compound  case  method  remark  effective CN of Y  average length of bonds to Y [Å]  effective CN of Zr  average length of bonds to Zr [Å]  effective CN of O  average length of bonds to O [Å]
layer-doped Pca21 ZrO2 (Y cation fraction 12.5%, adjacent cation planes parallel to the ab plane filled in succession, charge compensated by vacancies on 3.12% of the O sublattice)  unstrained Zr28Y4O62 supercell  r2SCAN+rVV10  the polar phase is strongly distorted  7.0  2.301  6.6  2.144  3.4  2.157